{"formula": "bare Ru(0001) versus methylated amorphous SiO2 (a model of SiOCH), with 2.8 Si-CH3 and 1.4 OH per nm²", "case": "initial uptake of bis(cyclopentadienyl)ruthenium after the inhibitor butylphosphonic acid (100 Pa; a full layer wherever it stays), precursor at 10 Pa", "xc": "transition-state theory on rev-vdW-DF2//r²SCAN+rVV10 (no better than guessing on published processes)", "remark": "this method missed its lab check on sticking probabilities; first steps on ideal surfaces, not a film's selectivity; one patch of a glass that a learned potential made; the slab may have a lower form; this approach missed its lab check on selectivity; uptake on Ru(0001) is rough", "log10(R_Ru(0001)/R_SiOCH) for uptake at 150 °C": -35.9, "log10(R_Ru(0001)/R_SiOCH) for uptake at 250 °C": -29.1}